Calculated properties

According to DFT (PBEsol), Nb2AuC (R-3m) has a C13 of 152.4 GPa, a C33 of 350.4 GPa, a C44 of 81.52 GPa, a ν_VRH of 0.310, a longitudinal acoustic velocity (polycrystalline average) of 5.459 km/s and a shear sound speed (polycrystalline) of 2.863 km/s.

At the DFT (PBEsol) level, HfTi2SiC4 (P3m1) shows a C13 of 134.3 GPa, a C33 of 208.2 GPa, a C44 of 49.83 GPa, a ν_VRH of 0.352, a longitudinal acoustic velocity (polycrystalline average) of 6.588 km/s and a shear sound speed (polycrystalline) of 3.147 km/s.

According to DFT (PBEsol), B2Al2P3As (P3m1) has a C13 of 44.43 GPa, a C33 of 284.7 GPa, a C44 of 52.09 GPa, a ν_VRH of 0.231, an empirically estimated Vickers hardness of 10.33 GPa and a longitudinal acoustic velocity (polycrystalline average) of 7.956 km/s.

According to DFT (PBEsol), IrPd (P4/mmm) has a C13 of 231.8 GPa, a C33 of 391.3 GPa, a C44 of 169.9 GPa, a direction-averaged ωp of 7.764 eV, an intraband plasma frequency ωp (E ∥ ab) of 7.809 eV and an intraband plasma frequency ωp (E ∥ c) of 7.674 eV.

According to HSE06 hybrid DFT, ZrAuGa2 (P4/mmm) has a C13 of 85.25 GPa, a C33 of 189.2 GPa, a C44 of 60.87 GPa, a ν_VRH of 0.306, a longitudinal acoustic velocity (polycrystalline average) of 4.411 km/s and a shear sound speed (polycrystalline) of 2.334 km/s.

According to DFT (PBEsol), ordered Mg0.2Cd0.4Hg0.4S (R3m) has a C13 of 42.62 GPa, a C33 of 91.91 GPa, a C44 of 14.54 GPa, a ν_VRH of 0.372, a longitudinal acoustic velocity (polycrystalline average) of 3.873 km/s and a shear sound speed (polycrystalline) of 1.750 km/s.

At the rVV10 level, ScGeSbS4 (R3m) shows a C13 of 21.88 GPa, a C33 of 43.77 GPa, a C44 of 22.11 GPa and a ν_VRH of 0.253.

According to DFT (PBEsol), LaSbO4 (I41/a) has a C13 of 76.05 GPa, a C33 of 166.9 GPa, a C44 of 33.51 GPa, a ν_VRH of 0.390, a longitudinal acoustic velocity (polycrystalline average) of 5.000 km/s and a shear sound speed (polycrystalline) of 2.123 km/s.

At the HSE06 hybrid DFT level, Y2LiSn (P4/mmm) shows a C13 of 37.33 GPa, a C33 of 83.95 GPa, a C44 of 45.55 GPa, a ν_VRH of 0.224, a longitudinal acoustic velocity (polycrystalline average) of 4.503 km/s and a shear sound speed (polycrystalline) of 2.686 km/s.

At the DFT (PBEsol) level, CaIrB (P-6m2) shows a C13 of 55.77 GPa, a C33 of 155.0 GPa, a C44 of 34.18 GPa, a direction-averaged ωp of 4.837 eV, an intraband plasma frequency ωp (E ∥ ab) of 5.608 eV and a product of resistivity and electron mean free path, averaged over directions of 15.52 10⁻¹⁶ Ω m².

At the DFT (PBEsol) level, Hf2CN4 (P-3m1) shows a C13 of 115.4 GPa, a C33 of 338.7 GPa, a C44 of 16.15 GPa, a ν_VRH of 0.412, a longitudinal acoustic velocity (polycrystalline average) of 5.172 km/s and a shear sound speed (polycrystalline) of 2.001 km/s.

According to DFT (PBEsol), Cd2YAsO6 (R3) has a C13 of 111.2 GPa, a C33 of 174.7 GPa, a C44 of 77.52 GPa, a ν_VRH of 0.304, a longitudinal acoustic velocity (polycrystalline average) of 6.156 km/s and a shear sound speed (polycrystalline) of 3.268 km/s.

According to HSE06 hybrid DFT, Rh2ZnAl (P4/mmm) has a C13 of 139.0 GPa, a C33 of 309.2 GPa, a C44 of 118.2 GPa, a ν_VRH of 0.276, a longitudinal acoustic velocity (polycrystalline average) of 6.044 km/s and a shear sound speed (polycrystalline) of 3.361 km/s.

At the DFT (PBEsol) level, WPt2Ni (I4/mmm) shows a C13 of 246.6 GPa, a C33 of 440.5 GPa, a C44 of 169.1 GPa, a direction-averaged ωp of 4.237 eV, an intraband plasma frequency ωp (E ∥ ab) of 4.655 eV and an intraband plasma frequency ωp (E ∥ c) of 3.244 eV.

At the DFT (PBEsol) level, LiTlGeF6 (P312) shows a C13 of 20.47 GPa, a C33 of 48.32 GPa, a C44 of 12.82 GPa, a ν_VRH of 0.320, a longitudinal acoustic velocity (polycrystalline average) of 3.155 km/s and a shear sound speed (polycrystalline) of 1.625 km/s.

According to DFT (PBEsol), BaTiP2 (R-3m) has a C13 of 59.67 GPa, a C33 of 151.5 GPa, a C44 of 60.13 GPa, a ν_VRH of 0.276, a longitudinal acoustic velocity (polycrystalline average) of 5.245 km/s and a shear sound speed (polycrystalline) of 2.915 km/s.

At the DFT (PBEsol) level, BaSrCa2O2Se2 (P3m1) shows a C13 of 39.58 GPa, a C33 of 73.70 GPa, a C44 of 24.48 GPa, a ν_VRH of 0.326, a longitudinal acoustic velocity (polycrystalline average) of 4.334 km/s and a shear sound speed (polycrystalline) of 2.204 km/s.

At the DFT (PBEsol) level, YZr2Cu (P4mm) shows a C13 of 64.18 GPa, a C33 of 111.8 GPa, a C44 of 51.52 GPa, a direction-averaged ωp of 3.430 eV, an intraband plasma frequency ωp (E ∥ ab) of 3.711 eV and a product of resistivity and electron mean free path, averaged over directions of 12.87 10⁻¹⁶ Ω m².

According to r2SCAN meta-GGA, FeCo2Mg4 (I4/mmm) (remark: doubtful: it relaxed to a cell whose proportions differ from the given one's by over 8%) has a C13 of 53.15 GPa, a C33 of 93.44 GPa, a C44 of 56.82 GPa, a max. atomic spin moment ms of 2.838 μ_B, a ν_VRH of 0.247 and a longitudinal acoustic velocity (polycrystalline average) of 5.589 km/s.

According to DFT (PBEsol), KLiZnO2 (P3m1) has a C13 of 41.19 GPa, a C33 of 148.0 GPa, a C44 of 42.83 GPa, a ν_VRH of 0.254, a longitudinal acoustic velocity (polycrystalline average) of 5.956 km/s and a shear sound speed (polycrystalline) of 3.420 km/s.

According to DFT (PBEsol), BaSb2B2O7 (R32) has a C13 of 48.48 GPa, a C33 of 97.97 GPa, a C44 of 17.37 GPa, a ν_VRH of 0.360, a longitudinal acoustic velocity (polycrystalline average) of 4.708 km/s and a shear sound speed (polycrystalline) of 2.204 km/s.

According to DFT (PBEsol), MoPtNi2 (I-4m2) has a C13 of 223.2 GPa, a C33 of 400.4 GPa, a C44 of 147.6 GPa, a direction-averaged ωp of 4.131 eV, an intraband plasma frequency ωp (E ∥ ab) of 4.700 eV and an intraband plasma frequency ωp (E ∥ c) of 2.652 eV.

According to DFT (PBEsol), BeMgSe2 (P-4m2) has a C13 of 48.37 GPa, a C33 of 100.5 GPa, a C44 of 28.40 GPa, a ν_VRH of 0.317, a longitudinal acoustic velocity (polycrystalline average) of 5.029 km/s and a shear sound speed (polycrystalline) of 2.602 km/s.

According to r2SCAN meta-GGA, SrB2C2 (I4/mcm) has a C13 of 23.43 GPa, a C33 of 161.6 GPa, a C44 of 61.68 GPa, a ν_VRH of 0.207, a longitudinal acoustic velocity (polycrystalline average) of 8.455 km/s and a shear sound speed (polycrystalline) of 5.141 km/s.

At the SG4 level, Ba2BiI (R-3m) shows a C13 of 14.90 GPa, a C33 of 23.82 GPa, a C44 of 15.43 GPa, a ν_VRH of 0.262, a longitudinal acoustic velocity (polycrystalline average) of 2.523 km/s and a shear sound speed (polycrystalline) of 1.434 km/s.

According to DFT (PBEsol), Be4CdS5 (I-4m2) has a C13 of 65.56 GPa, a C33 of 148.0 GPa, a C44 of 54.77 GPa, a ν_VRH of 0.271, a longitudinal acoustic velocity (polycrystalline average) of 6.876 km/s and a shear sound speed (polycrystalline) of 3.856 km/s.

At the DFT (PBEsol) level, Ag2ScBSe4 (I-4) shows a C13 of 61.97 GPa, a C33 of 96.46 GPa, a C44 of 8.37 GPa, a ν_VRH of 0.422, a longitudinal acoustic velocity (polycrystalline average) of 3.903 km/s and a shear sound speed (polycrystalline) of 1.431 km/s.

According to DFT (PBEsol), MgAgZn (I4mm) has a C13 of 61.05 GPa, a C33 of 101.4 GPa, a C44 of 60.27 GPa, a direction-averaged ωp of 7.710 eV, an intraband plasma frequency ωp (E ∥ ab) of 8.132 eV and an intraband plasma frequency ωp (E ∥ c) of 6.786 eV.

At the DFT (PBEsol) level, ordered Mg0.4Hg0.2Zn0.4Se (R3m) shows a C13 of 36.84 GPa, a C33 of 93.17 GPa, a C44 of 14.11 GPa, a ν_VRH of 0.352, a longitudinal acoustic velocity (polycrystalline average) of 3.875 km/s and a shear sound speed (polycrystalline) of 1.852 km/s.

At the DFT (PBEsol) level, SrGeTe2 (R-3m) shows a C13 of 34.07 GPa, a C33 of 73.08 GPa, a C44 of 41.30 GPa, a ν_VRH of 0.245, a longitudinal acoustic velocity (polycrystalline average) of 3.791 km/s and a shear sound speed (polycrystalline) of 2.204 km/s.

According to DFT (PBEsol), Sc2Tl2SSe3 (P3m1) has a C13 of 33.00 GPa, a C33 of 99.80 GPa, a C44 of 29.16 GPa, a ν_VRH of 0.263, a longitudinal acoustic velocity (polycrystalline average) of 3.684 km/s and a shear sound speed (polycrystalline) of 2.088 km/s.

According to DFT (PBEsol), Ti2AgCu (P4mm) has a C13 of 117.5 GPa, a C33 of 185.0 GPa, a C44 of 92.80 GPa, a direction-averaged ωp of 4.021 eV, an intraband plasma frequency ωp (E ∥ ab) of 4.284 eV and an intraband plasma frequency ωp (E ∥ c) of 3.434 eV.